Within B2GP-PLYP-D3(BJ)//ωB97X-D3(BJ), the gas-phase dissociative ionization e⁻ + Htriaz → triaz⁺ + H + 2 e⁻ (parent molecule: 1,3-diisopropyltriazene, triaz: the neutral radical of the 1,3-diisopropyltriazenido ligand) (remark: this method's mean absolute error is over its lab check's limit) is found to have a minimum energy thermochemically required for the reaction at 0 K of 10.14 eV.
Carbon trapped by the nickel vacancy in cubic Ni3Al (No. 221) was studied in r2SCAN+rVV10 on rescaled r2SCAN geometries (remark: not checked against measurements; run without spin, though r2SCAN would give the crystal moments), where its log10 of the vacancy concentration per host atom required to trap 50% of the C at 100 °C equals -3.8, its log10 of the vacancy concentration per host atom required to trap 50% of the C at 400 °C equals -2.5 and its log10 of the vacancy concentration per host atom required to trap 50% of the C at 800 °C equals -2.0.
Within RPBE//r2SCAN+rVV10, the reaction N-H* + Hf(NEtMe)4 → N-Hf(NEtMe)3* + HNEtMe (first ligand exchange) on β-Si3N4(0001) surface with 6.0 NH2/nm² and 6.0 NH/nm² (1.50 nm² slab cell) (remark: not checked against measurements; includes a rearrangement after desorption) is found to have a desorption energy of the gas-phase product of -1.57 eV.
Within ωB97X-D3(BJ), gaseous SiMe2(SH)⁺ (singlet, cation of: dimethyl(sulfanyl)silicon) is found to have a distance between the central Si atom and a coordinating C atom of 1.824 angstrom, a Si–S distance of 2.039 angstrom, a ∠C–Si–C of 122 degrees, a smallest C–Si–S valence angle of 116 degrees and a largest ∠C–Si–S of 122 degrees.